Simulation summary

At the scalar-relativistic r2SCAN level, the Kr + Pd system (two neutral atoms in free space) (palladium projectile, krypton target at rest, energies in the laboratory system, classical scattering by the repulsive branch of the lowest state identified) (remark: not checked against measurements) shows an elastic stopping cross section at 227 eV of 517 eV Å², an elastic stopping cross section at 681 eV of 1010 eV Å², an elastic stopping cross section at 2270 eV of 1890 eV Å² and an elastic stopping cross section at 6810 eV of 2960 eV Å².